First-principles data

## RbTiSnCl6 in C2
r2SCAN+U+rVV10 results
absolute difference between majority- and minority-spin VBM energies: 0.59 eV
energy of the other spin channel's band edge above the conduction band minimum: 0.65 eV

## Cu6VWSe8 in F-43m
r²SCAN results
absolute difference between majority- and minority-spin VBM energies: 0.99 eV
energy of the other spin channel's band edge above the conduction band minimum: 0.01 eV

## Rb2EuF6 in P-3m1
r²SCAN results
absolute difference between majority- and minority-spin VBM energies: 0.60 eV
energy of the other spin channel's band edge above the conduction band minimum: 3.70 eV

## Fr2LiAmI6 in Fm-3m
r2SCAN+rVV10 results
absolute difference between majority- and minority-spin VBM energies: 0.36 eV
energy of the other spin channel's band edge above the conduction band minimum: 2.89 eV

## MnFe3Sb2(PO4)6 in P1
r2SCAN+U results
absolute difference between majority- and minority-spin VBM energies: 0.23 eV
energy of the other spin channel's band edge above the conduction band minimum: 0.53 eV

## LaNiPoO6 in C2
r2SCAN+U results
absolute difference between majority- and minority-spin VBM energies: 0.61 eV
energy of the other spin channel's band edge above the conduction band minimum: 0.65 eV

## MgFe2SbO6 in P1
r2SCAN+U results
absolute difference between majority- and minority-spin VBM energies: 1.08 eV
energy of the other spin channel's band edge above the conduction band minimum: 0.61 eV

## VHP2O7 in P21
r2SCAN+U results
absolute difference between majority- and minority-spin VBM energies: 1.79 eV
energy of the other spin channel's band edge above the conduction band minimum: 1.27 eV

## NaCe2Br6 in P-31m
r2SCAN+U results
absolute difference between majority- and minority-spin VBM energies: 4.08 eV
energy of the other spin channel's band edge above the conduction band minimum: 0.47 eV

## C7H7CuNO6 in C2/c
r2SCAN+rVV10 results
absolute difference between majority- and minority-spin VBM energies: 0.27 eV
energy of the other spin channel's band edge above the conduction band minimum: 1.08 eV

## BaMgCoF6 in C2/c
r2SCAN+U results
absolute difference between majority- and minority-spin VBM energies: 0.87 eV
energy of the other spin channel's band edge above the conduction band minimum: 0.73 eV

## Cs2NaAmBr6 in Fm-3m
r2SCAN+rVV10 results
absolute difference between majority- and minority-spin VBM energies: 0.99 eV
energy of the other spin channel's band edge above the conduction band minimum: 2.65 eV

## Li4Cr3V3W2O16 in P1
r2SCAN+U results
absolute difference between majority- and minority-spin VBM energies: 0.42 eV
energy of the other spin channel's band edge above the conduction band minimum: 0.25 eV

## TTB-type K2CeNb5O15
r2SCAN+U results
absolute difference between majority- and minority-spin VBM energies: 1.86 eV
energy of the other spin channel's band edge above the conduction band minimum: 0.01 eV

## NpB12H12 in P1
r²SCAN results
absolute difference between majority- and minority-spin VBM energies: 5.16 eV
energy of the other spin channel's band edge above the conduction band minimum: 0.17 eV

## CaMo3O(PO4)3 in P21/m
r2SCAN+U results
absolute difference between majority- and minority-spin VBM energies: 0.37 eV
energy of the other spin channel's band edge above the conduction band minimum: 0.80 eV